Within r²SCAN, the (110) surface of AuCuIn [I4mm] (9.6 Å film) (remark: doubtful) is found to have a density of states within about 0.2 eV of the Fermi energy of 0.301 states/eV per atom.

Within MACE-MPA-0 (machine-learned potential), YGaSe2 [R3m] is found to have an average volume per atom of 25.7 Å³ per atom.

Within OFR2, ZrCoZn [P-62m] (remark: doubtful: it includes the strain energy of another functional's geometry) is found to have a formation enthalpy of -0.32 eV per atom.

Within r²SCAN, Ge-site Si in D03 Fe3Ge (1 in 8) is found to have a unit cell dimension a of 5.732 Å, a doped-site bond distance d_avg, averaged over the 8 nearest neighbours of 2.447 Å and a relative change in volume per atom of -1.043 %.